a mean-field microkinetic model on r2SCAN+rVV10//rev-vdW-DF2 (worse than guessing on published processes) gives rhodium thermal ALD on Rh(111), precursor RhH(CO)4, second reactant HI, third reactant H2 (doses: 10 Pa for 2 s then 100 Pa for 10 s then 100 Pa for 10 s, with 5 s purges) (remark: this model missed its lab check; the model has no sink for the precursor's carbon, so any that stays limits growth; the slab's lower magnetic state isn't used; unlimited, CVD-like growth from an endless supply of gas, with solid C favoured) a net Rh GPC at 200 °C of 640 atoms/nm².

RPBE predicts that the Σ11 (77-1)/(-5-57)[1-10] asymmetric tilt grain boundary in fcc Ag (remark: not checked against measurements; a lower structure may exist; the work of separation may be too high; may not be converged; may depend on the cell's size) has a work of separation of the interface of 0.94 J/m².